Computed values

Calculations on amorphous Si50Ca31Na10Mg9 oxide with r2SCAN with HSE06's shift (remark: a learned potential made the glass) yield a calculated optical gap E_opt from Tauc extrapolation of 6.14 eV and a n at 633 nm of 1.605.
With DFT-r2SCAN, we obtain for melt-quenched amorphous Si0.75Ba0.15Al0.1O1.4N0.267 (remark: a learned potential made the glass) a low-frequency dielectric constant of 6.72.